hexagonal RaLa₄Si₃O₁₃ (P6₃) by r²SCAN → magnetic moment 0.00 μB per atom
AgScSe2 (Fd-3m), (100) surface by r²SCAN → surface formation energy 0.37 J/m2